{"compound": "Cu2MnGeO4", "space_group": "C222", "method": "r2SCAN+U", "modulus of rigidity [GPa]": 15, "Young's modulus (Y) [GPa]": 42}
{"compound": "TiMnGe", "space_group": "P-62m", "method": "DFT (r2SCAN)", "modulus of rigidity [GPa]": 76, "Young's modulus (Y) [GPa]": 186}
{"compound": "RbBaLuTeO6", "space_group": "F-43m", "method": "DFT (r2SCAN)", "modulus of rigidity [GPa]": 93, "Young's modulus (Y) [GPa]": 229}
{"compound": "Rb2HfTeO6", "space_group": "Fm-3m", "method": "r2SCAN+rVV10", "modulus of rigidity [GPa]": 124, "Young's modulus (Y) [GPa]": 301}